Formula; Space group; System; Functional; Density of states within about 0.4 eV of the Fermi level [states/eV per atom]; Spin polarisation near the Fermi level [%]; Net spin moment of the cell [μB]; Largest spin moment on one atom [μB]
Fe₃Ni₅; Cmmm; Pd replacing Ni (site 2 of 3), 1 in 20; r2SCAN; 0.632; -58.44; 48.59; 3.051